DFT results

Within r2SCAN, the (211) facet of Y2AlGe3 (Pnma) is found to have a WF of 3.8 eV.
Sr2NiGe3 (Fmmm) was studied in PBEsol, where its bulk elastic modulus equals 60 GPa.
The Si interstitial (Si_{i}) in ZnTi6N4 (Cmcm) was studied in r2SCAN, where its difference in total cell magnetic moment (with minus without one interstitial Si atom) equals 0.00 μ_B.
The (01-15) facet of HfNb2C2 (R-3m) was studied in r²SCAN+rVV10, where its E_surf equals 2.5 J/m².
Within r²SCAN+rVV10, the (210) facet of HfZr2O (Pnna) is found to have an E_surf of 2.1 J/m².
MgZr3Tc2 (Fd-3m) was studied in r2SCAN, where its crystallographic density Dx equals 7.21 g/cm^3, its decomposition energy ΔEd (compound minus competing phases) equals 216 meV atom⁻¹, its cohesion energy equals 5.30 eV/atom and its electronic DOS g(EF) equals 0.66 per eV per atom.
Within r2SCAN, TiV2C2 (Immm) is found to have a net magnetization of 0.0 μB/atom.
Within r²SCAN+U+rVV10, the (0001) facet of Cs3Mo2Cl9 (P6_3/mmc) is found to have an E_surf of 0.2 J/m².
Within a learned potential, on slabs that it relaxed and DFT didn't, NbNiGe (Pnma) is found to have an average surface energy of the equilibrium crystal shape from slabs relaxed with a machine-learned potential rather than DFT of 2.45 J/m², a Wulff area fraction of the main facet family from slabs relaxed with a machine-learning potential but not with DFT of 30 %, a flatness of the equilibrium crystal shape from slabs relaxed with a machine-learning potential rather than DFT of 1, a Wulff shape elongation (MLIP-relaxed slabs, no DFT relaxation) of 1.03 and an equilibrium morphology sphericity (slabs optimised by ML potential, not by DFT) of 0.96.
Within r²SCAN+rVV10, the (023) facet of Zr4GaC2 (Cmcm) is found to have an E_surf of 2.2 J/m².
Na15Pt8InH16F64 (C2) was studied in r2SCAN, where its crystallographic density Dx equals 4.45 g/cm^3, its decomposition energy ΔEd (compound minus competing phases) equals 38 meV atom⁻¹ and its cohesion energy equals 3.60 eV/atom.
Within the study of adsorption in HSE06+D4 (starting from r²SCAN+rVV10's structures), the (110) facet of Ca5Al2Sb6 (Pbam) (slab: large) is found to have a H* adsorption energy ΔE_ads (hybrid DFT, HSE06+D4) of -0.52 eV.
Within r2SCAN, a dilute solid solution of tellurium in WC-type NbN (P-6m2) is found to have a ΔH_sol(Te on N site) of 7.26 eV, an E_sol(Te_N) at the solubility limit of 7.87 eV and a volume change per Te atom substituting for N of 21.8 Å³.
Within r2SCAN, kappa-phase Zr9Mo4Fe is found to have a V/N of 20 Å^3/atom.
Within r²SCAN+rVV10, the (102) facet of δ-TaNi3 (no spin) is found to have an E_surf of 3.0 J/m².
Y2SiO5 (C2/c) was studied in HSE06, where its calculated smallest valence-to-conduction band separation at the same k-point equals 6.20 eV.